First-principles data

monoclinic zirconium oxide [P2₁/c], Cl-vacancy pair (Cl_O–V_O), charge +2, spin 1/2, on the O site with 3 Zr at a mean 2.09 Å and the O site with 3 Zr at a mean 2.09 Å, about C1 symmetry, nucleus: Cl with 4 Zr at 2.43 to 3.01 Å and 4 O at 2.70 to 2.77 Å, part of the defect, 3.88 Å from the atom with the most spin by DD-PBE0 on HSE06 geometries (remark: the isotropic part lacks core polarization) -> Fermi contact term for ³⁵Cl 36.6 MHz, anisotropic ³⁵Cl hyperfine parameter b (A∥ = a + 2b) 3.70 MHz
4H-silicon carbide, Cl-N pair (Cl_C–Nᵢ), 4H polytype, charge -1, spin 1/2, on the hexagonal site of C, about Cs symmetry, nucleus: Cl with 3 Si at 1.94 to 2.41 Å and 1 N at 2.16 Å, part of the defect, 1.94 Å from the atom with the most spin by hybrid DFT (HSE06) (remark: the isotropic part lacks core polarization; in a test radical the isotropic part was over 25% off the all-electron value) -> Fermi contact term for ³⁵Cl 23.7 MHz, anisotropic ³⁵Cl hyperfine parameter b (A∥ = a + 2b) 3.01 MHz